- reaction cyclo[C(CH3)(SiI)CHCHCHCH]* → (MeCp)* + SiI* on Si-terminated ZrSi2(021) (axes c < a < b): harmonic transition-state theory on r²SCAN+rVV10//rev-vdW-DF2 (remark: the same calculation in rev-vdW-DF2 missed its lab check on barriers) log10 of the rate constant of the forward reaction in s⁻¹ at 200 °C 10.6, log10 of the rate constant of the forward reaction in s⁻¹ at 300 °C 11.2, log10 of the rate constant of the forward reaction in s⁻¹ at 400 °C 11.7, log10 of the reverse reaction rate per site in s⁻¹ at unit coverages and 300 °C 2.8
- Ti(C2H4)Cl3* → TiCl3* + C2H4* step on the Al-terminated (110) facet of γ-TiAl: optB88-vdW//rev-vdW-DF2 (remark: this method puts whole depositions too far uphill) ΔEr (each adsorbed species calculated separately) 0.63 eV
- isolated neutral Te–Lu diatomic system, lowest-energy spin-unrestricted solution found: scalar-relativistic r²SCAN expectation value of the total spin-squared operator S² at r = 1.5 Å 0.91, expectation value of the total spin-squared operator S² at r = 1.6 Å 0.75, expectation value of the total spin-squared operator S² at r = 1.8 Å 0.76, expectation value of the total spin-squared operator S² at r = 2 Å 0.75, expectation value of the total spin-squared operator S² at r = 2.2 Å 0.75, expectation value of the total spin-squared operator S² at r = 2.4 Å 0.75
- gaseous InMe(CF3), name: methyl(trifluoromethyl)indium: ωB97M-V//ωB97X-D3(BJ) indium 5p content of the orbital vacated by vertical electron removal 35 %, indium 5s content of the orbital vacated by vertical electron removal 28 %, carbon 2p content of the orbital vacated by vertical electron removal 18 %, carbon 2s content of the orbital vacated by vertical electron removal 5 %, fluorine 2p content of the orbital vacated by vertical electron removal 4 %, proportion of the orbital vacated on vertical ionisation lying outside the occupied shells of the free atoms 8 %
- the gas-phase dissociative ionization e⁻ + AsH2(OSiMe3) → AsH2 + OSiMe3⁺ (rearranged) + 2 e⁻: ωB97M-V//ωB97X-D3(BJ) (remark: not checked against measurements) thermodynamic threshold energy at 0 K 9.35 eV
- clean RuAl(110) slab, surface Ru atom (bonded to H, 6 Al and 4 Ru; level with the adsorbate-free surface's top heavy atom; one of 2 alike) beside reacted GeH4 (split into GeH2 (on Ru) and 2 × H (on Ru)), adsorbate coverage of 1.00 per nm²: RPBE ΔSCF on r²SCAN+rVV10 geometries (remark: its lab check passed, but had no case like this; other products may be lower) Ru 3d5/2 binding energy shift relative to the substrate peak -0.03 eV
- amorphous HfO2 surface with an OH density of 6.7 nm⁻², reaction [C6H5S]* + HfCl4 → Cl* + [C6H5S]HfCl3 at a full inhibitor layer of benzenethiol (bound by PhSH + OH* → C6H5S* + H2O; 4.2 per nm²), in-plane cell area 1.19 nm², pressure of the gas 10 Pa: transition-state theory on ωB97M-V//r²SCAN+rVV10 (remark: not checked against measurements; in the adsorbed product the ligand only bridges to the surface; one patch of a glass that a learned potential made; other bonds change too; with estimated vibrations) log10 of the net turnover frequency in s⁻¹ at 150 °C, neglecting competing reactions -1.6, log10 of the net turnover frequency in s⁻¹ at 250 °C, neglecting competing reactions -1.5, log10 of the net turnover frequency in s⁻¹ at 350 °C, neglecting competing reactions -1.5
- Na_W defect in a free-standing 2H-WS2 monolayer: r²SCAN+rVV10 (remark: such values missed their lab check) E(-1/-2) - E_VBM 2.10 eV, E_CBM - E(-1/-2) -0.13 eV, (-1/-2) charge transition level relative to the vacuum level -3.85 eV
- Si-I, substitutional vanadium, charge 0, spin 1/2, about D2d symmetry, nucleus: Si with 4 Si at 2.36 Å, 5.94 Å from the atom with the most spin, mean of 4 alike: PBEsol on HSE06 geometries (remark: the ground state is unsure; not a gapped ground state in this method; sensitive to the k-mesh) N↑ − N↓ in the atom's Voronoi cell -0.005 electrons
- anatase cell of 8 TiO2 units in which fluorine replaces 4 of the oxygen atoms and 1 titanium atom is missing, lowest-energy config. found, stress = 0, SG P2, ideal anatase axes, a ≤ b, single domain, const. strain, T = 0 K: PBEsol (remark: the same calculation in r2SCAN+rVV10 missed its lab check) orientationally averaged static dielectric constant 46.6, static relative permittivity along the a axis 59.3, zero-frequency dielectric constant for E ∥ b 59.3, static permittivity parallel to the c axis 21.2
- amorphous InGaZnO4, O atom (bonded to 2 In, 1 Ga and 1 Zn; to 3 In, 1 Ga and 1 Zn without the defect; 3.96 Å from the defect) at an O vacancy holding one H (charge -1; as H on metal; the missing O was bonded to 1 In, 1 Ga and 2 Zn; nearest metals Ga at 1.7 Å, Zn at 2.0 Å, Zn at 2.4 Å, In at 3.1 Å and Ga at 3.2 Å): HSE06 on r²SCAN geometries (remark: such values missed their lab check; a learned potential made the glass; it may ionize in a larger cell; metals trap two of the electrons, and in HSE06 such forms are almost never as stable as charge +1) ¹⁷O NMR quadrupolar coupling parameter C_Q 1.85 MHz
- gas-phase dissociative electron attachment e⁻ + Te(OH)(OEt) → Te(OH) + OEt⁻: PBE0-D3(BJ)//ωB97X-D3(BJ) (remark: not checked against measurements) thermodynamic threshold energy at 0 K 0.74 eV
- amorphous SiOCN containing 11 atomic percent hydrogen (modeled as Si40O40N18C10H14), reaction Si-C + H2 → Si-H + H-C of one molecule with one Si-C bond, one typical scissile bond of 1.84 Å, first coordination shell of the attacked Si: 1 O, 2 N, 1 C, of the leaving C: 2 H, 2 Si at 106°, 113° and 114° from the bond: r²SCAN+rVV10 (remark: barely checked against measurements; the glass is a bond-switching model; other bonds change too; probably about 0.2 eV too low, to judge by coupled cluster on molecules) TS energy (relative to the isolated molecule and bare glass) 3.24 eV, ETS − E(lowest state of the molecule beside the bond) 3.36 eV
- amorphous Si3N4 (NH2: 4.3 nm⁻², NH: 4.3 nm⁻²), surface Si atom (bonded to 3 N, and to N of the adsorbate; 1.3 Å below the adsorbate-free surface's top heavy atom) beside intact adsorbed Mo(NMe2)4, adsorbate coverage of 0.86 per nm²: HSE06 ΔSCF on r²SCAN+rVV10 geometries (remark: its lab check passed, but had no case like this; one small patch, and a learned potential made the glass; the surface is metastable, as it has a lower form; partly dissociated, with a bond stretched by over 18%; a bond of the surface opens) Si 2p3/2 BE (vs. E_vac of the adsorbate-free surface, one-point calibration to experiment) 106.11 eV, Si 2p3/2 binding energy shift relative to the substrate peak 0.84 eV
- cubic AlSb in F-43m, Al-site Ge at the (111) ISF, net charge +1 e: HSE06 on r²SCAN geometries (VASP) (remark: not checked against measurements; uncertain by about 0.005 eV from the potential step across the fault) dopant segregation energy at the site closest to the fault plane, taken from the side of the polar fault with the lower dopant energy, negative values meaning segregation is favored 0.012 eV, dopant segregation energy at the most favorable site near the fault, taken from the side of the polar fault with the lower dopant energy, negative values meaning segregation is favored 0.006 eV
- monoclinic-phase (001) HfO2 on top of a-SiO2, O atom (bonded to 1 Si at 1.63 Å and 1 Hf at 1.99 Å with an angle of 103°; 2.2 Å from the defect's centre; 0.5 Å into the amorphous SiO2 from the interface) at interstitial H (charge -1; 1.3 Å into the amorphous SiO2 from the interface) in a stack: HSE06 ΔSCF (remark: atoms' shifts narrowly missed their lab check; one small model of the interface; includes this model's interface dipole; not converged with the cell's size) ΔEB(O 1s) relative to the average inside defect-free monoclinic HfO2 -1.06 eV
- the first transition state in the aqueous cleavage of the P-O bond of PO(OH)2-OPO(OH)2 (a cluster model of phosphosilicate glass) by acid hydrolysis with H3O⁺, 3 further explicit waters, etchant at 1 mol/L, associative path; at this point: P-O forms and H transfer: B3LYP-D4/C-PCM P-O bond distance (bond to the leaving group) 1.634 Å, unsigned wavenumber of the imaginary mode 108 cm-1, P-O distance (forming bond) 2.131 Å, angle θ between the incipient bond and the bond to the leaving group (LG) 175 degrees
- N vacancy in a sandwich of amorphous Al2O3 between TaN(001) electrodes, 4.4 Å deep in the electrode from interface 1, site with 6 Ta nearest neighbours, areal density 8.0×10¹³ cm⁻²: HSE06 (remark: one site in one model; includes a wider rearrangement of the stack; only its sign was checked against measurements) ΔΦB,n (> 0 when the effective work function increases) 0.05 eV
- In-Ga-Zn oxide (amorphous, 2:1:1 metal atomic ratio), In atom (bonded to 6 O at 2.10 to 2.35 Å), defect-free quenched configuration #5: r²SCAN with semicore states (remark: such values missed their lab check, which had only other elements; a learned potential made the glass; the sign means little, as η is near 1) ¹¹⁵In quadrupole coupling C_Q (eQV_zz/h) 227 MHz
- 5-atom In cluster on a single sheet of h-BN, most stable three-dimensional or standing geometry: r²SCAN+rVV10 shortest In-In internuclear distance in the cluster 2.83 Å, d_min to surface N 3.34 Å, cluster net charge from Bader analysis 0.10 e, Hirshfeld-partitioned net spin moment on the supported cluster 0.9 Bohr magnetons, metal–support adhesion energy of the whole cluster, with the free cluster held in its adsorbed shape (positive if bound) 0.79 eV
- free-standing (111) slab of polar orthorhombic (Pca21) ZrO2 with 5 cation layers, polar c axis, +1.5% in-plane biaxial strain, unpassivated: r²SCAN+rVV10 (remark: this method missed its lab check) (d_1,2 − d_bulk)/d_bulk for cation planes numbered from the +P face -1.8 %, (d_2,3 − d_bulk)/d_bulk for cation planes numbered from the +P face 0.4 %, (d_3,4 − d_bulk)/d_bulk for cation planes numbered from the +P face 0.0 %, (d_4,5 − d_bulk)/d_bulk for cation planes numbered from the +P face -0.6 %
- H atom transfer from adsorbed CHCHCH to the Si-terminated (112) surface of tetragonal WSi2, leaving CHCHC*: rev-vdW-DF2 C-H bond length in the transition state (breaking bond) 1.62 Å, magnitude of the TS imaginary frequency with the slab atoms held fixed 925 cm-1, net Bader charge of the adsorbate at the transition state -2.13 e, ZPE correction to the forward barrier -0.13 eV
- isolated neutral Kr–Ta diatomic system, lowest-energy spin-unrestricted solution found: scalar-relativistic r²SCAN net unpaired electron count at an internuclear distance of 1.4 Å 3, net unpaired electron count at an internuclear distance of 1.5 Å 3, net unpaired electron count at an internuclear distance of 1.6 Å 3, net unpaired electron count at an internuclear distance of 1.8 Å 3, net unpaired electron count at an internuclear distance of 2 Å 3, net unpaired electron count at an internuclear distance of 2.2 Å 5
- CrO2F⁻ + F dissociation channel of electron attachment to an isolated CrO2F2 molecule: ωB97M-V//ωB97X-D3(BJ) (remark: not checked against measurements; unsure, as CCSD(T) disagrees; the double hybrid and the other functionals disagree) thermodynamic threshold energy at 0 K 0.77 eV